Computed values

ordered Sn₀.₁₂₅Si₀.₃₇₅Ge₀.₅ (space group Amm2) by PBE -> density ρ 5.374 g cm⁻³, average distance from each atom to its closest neighbor 2.638 Å, lattice parameter along the a axis 5.734 Å, unit-cell edge length b 5.270 Å, cell length c 10.09 Å, average distance between Sn and its 6 nearest neighbours 2.848 Å
L10 NiPt(110) slab, 15.4 Å film by PBE -> near-Fermi-level density of states (DOS, window half-width ≈ 0.2 eV) 1.534 states/eV per atom, spin polarization near the Fermi level -54.46 %, highest spin moment of any atom 0.802 μB
delafossite AgInO₂, neutral indium monovacancy, 28-atom cell by PBE (remark: doubtful) -> total spin moment per cell 0.348 μB, highest spin moment of any atom 0.031 μB
CdSnSb2 (space group P3m1), neutral Sb-on-Sn antisite, 36-atom cell by WC -> near-Fermi-level density of states (DOS, window half-width ≈ 0.4 eV) 0.302 states/eV per atom
NbWS₂Se₂ (space group Pm) by rev-vdW-DF2 -> near-Fermi-level density of states (DOS, window half-width ≈ 0.4 eV) 0.489 states/eV per atom
K₆MnO₄ (space group P6₃mc), neutral manganese monovacancy, 44-atom cell by PBEsol -> total spin moment per cell 13 μB, highest spin moment of any atom 3.498 μB
ScTaMo₄ (space group F-43m), zirconium atom occupying a scandium lattice site, 1 in 4 by rVV10 (remark: doubtful: it includes the strain energy of another functional's geometry) -> ΔE_sub -0.29 eV
2H-WTe₂, free-standing 2D crystal, 2 layers by PBE -> valence band maximum below the vacuum level 4.64 eV
RuCoNi₂PtAl₅ (space group Amm2) by SCAN -> near-Fermi-level density of states (DOS, window half-width ≈ 0.4 eV) 0.267 states/eV per atom, spin polarization near the Fermi level -0.33 %, highest spin moment of any atom 1.311 μB
In4TeSeS2, neutral In vacancy (next to 1 In, 1 S and 2 Te) in a sheet, 32-atom cell, from the pure elements by PBE -> E_f 2.09 eV
ordered Si₀.₅Ge₀.₅(11-20) slab (space group R3m), 9.9 Å film, hydrogen-capped by HSE06@PBE -> valence band maximum below the vacuum level 4.89 eV
Cd₃SeTe₂(010) slab (space group Imm2), 13.5 Å film by HSE06@PBE -> computed band gap 1.74 eV
zinc-blende GaSb (space group F-43m), (110) surface, 13.0 Å film by rSCAN (remark: doubtful: it includes the strain energy of another functional's geometry) -> surface energy 0.56 J m⁻²
rock-salt NaF (space group Fm-3m), lead atom occupying a sodium lattice site, 1 in 16 by PBEsol -> ΔE_sub 4.88 eV
CsCl-type ZrRu, neutral hydrogen interstitial, 32-atom cell, Zr-rich by r2SCAN+D3(BJ)-ATM (remark: doubtful: it includes the strain energy of another functional's geometry) -> E_f 0.22 eV
Nb₂WVO₈ (space group Cmm2), neutral niobium monovacancy (site 2 of 2), 24-atom cell, from the pure elements by optB88-vdW (remark: not the ground state; doubtful: it includes the strain energy of another functional's geometry) -> E_f 4.01 eV
Pd₅GaAs (space group P4/mmm), cadmium atom occupying a gallium lattice site, 1 in 4 by PBEsol -> near-Fermi-level density of states (DOS, window half-width ≈ 0.4 eV) 0.217 states/eV per atom
ordered In₀.₅Ga₀.₅N(010) slab (space group Pmc2₁), 11.7 Å film by PBEsol -> E_vac − E_CBM 4.63 eV
Ce2BiO2 (space group I4/mmm) by PBE -> magnetic moment per atom 0.40 μ_B/atom
In₃Al₂P₂As₃ (space group R3m) by r²SCAN -> computed direct band gap 1.114 eV
Li₄H₈O₄I₂BrCl (space group Pm) by MACE-MPA-0 (machine-learned potential) -> bulk modulus B 20 GPa
Ta3Nb2C5 (space group I4/mmm), B substituting for C (next to 4 Nb and 2 Ta), 20% B by PBE -> lattice parameter along the a axis 3.183 Å, cell length c 22.54 Å, average bond length at the dopant site (6 nearest neighbors) 2.263 Å, relative change in mean atomic volume 1.554 %
CoF2 (space group P42/mnm), (100) surface, 9.2 Å film by PBE+U -> highest spin moment of any atom 2.785 μB
Hf₂ZrMoPb₂ (space group C2/m) by PBEsol -> near-Fermi-level density of states (DOS, window half-width ≈ 0.4 eV) 0.593 states/eV per atom